Q: What does rev-vdW-DF2 give for the reaction of adsorbed cyclo[CH(O)CHCHCHCHCH] with adsorbed O to adsorbed cyclo[CCHCH(O)CHCHCH] and OH on Ru(0001) (remark: not checked against measurements)?
A: The reaction energy at infinite separation of the adsorbed species is 1.04 eV.

Task: estimate the r2SCAN+rVV10 result for polar orthorhombic (Pca21) Hf0.25Zr0.75O2 with uncompensated vacancies on 6.25% of the O sites (stress-free, one quasi-random Zr24Hf8O60 cell) (remark: not checked against measurements).
Answer: average clamped static dielectric constant 24.5, ε∞ (mean) 6.03, ε11^S (static, a = long axis) 21.3, κ along b (static, fixed strain) 25.8 and static dielectric constant along the polar c axis at fixed strain 26.4

Q: What does PBE0-D3(BJ) give for the gas-phase reaction CoCp(CO)(PEt3) → CoCp(PEt3) + CO?
A: The initial-state Co-C bond length for the ligand that is lost is 1.693 angstrom, the Σ(Wiberg-Mayer bond orders) to the leaving ligand is 1.12, the compliance-based force constant of the bond that breaks is 397 N/m, the Bader fragment charge of the leaving ligand before dissociation is -0.31 e and the electronic dissociation energy to frozen fragments is 177 kJ/mol.

Task: estimate the PBE0-D3(BJ)//ωB97X-D3(BJ) result for the gas-phase ion-pair formation e⁻ + HfF(NMe2)2 → Hf(NMe2)2⁺ + F⁻ + e⁻ (remark: not checked against measurements).
Answer: thermochemical onset at 0 K 9.14 eV

Q: What does r²SCAN give for the platinum-hydrogen pair (Pt_Si–H_i) in Si-I (charge 0, Cs symmetry, local vibrational mode: the highest of 3, mainly a stretch of Pt-H)?
A: The fractional contribution of the defect's hydrogen atom to the kinetic energy of the mode is 1 and the angle between ⟨111⟩ and the displacement of the defect H atom is 4 °.

Task: estimate the HSE06 on r2SCAN geometries result for an In atom (bonded to 5 O; to 6 O without the defect; 2.61 Å from the defect) at an O vacancy holding one H (charge +1; as H on metal; the missing O was bonded to 2 In and 2 Zn; nearest metals Zn at 1.8 Å, Zn at 2.3 Å, In at 2.5 Å, In at 2.6 Å and Zn at 2.8 Å) in a-InZnO (In:Zn = 1:3) (remark: such values missed their lab check, which had only other elements; a learned potential made the glass).
Answer: ¹¹⁵In quadrupole coupling C_Q (eQV_zz/h) 366 MHz

Task: estimate the r2SCAN+rVV10 result for the reaction C2H3O2* + H2O → AcOH + OH* at a full inhibitor layer of acetic acid (bound by AcOH + NH2* → C2H3O2* + NH3; 4.3 per nm²) on NH2/NH-terminated amorphous Si3N4 (4.3 NH2/nm², 4.3 NH/nm²) (1.16 nm² supercell) (remark: its edge-sharing tetrahedra may be unusually reactive; one patch of a glass that a learned potential made; the slab has a lower form).
Answer: final-state (FS) bond length of the new O–Si bond 1.63 angstrom

Task: estimate the PBE0-D3(BJ)//ωB97X-D3(BJ) result for the gas-phase dissociative ionization e⁻ + LuMe → Lu + CH3⁺ + 2 e⁻ (remark: not checked against measurements; an atom's spin-orbit lowering may be too small).
Answer: thermochemical onset at 0 K 13.09 eV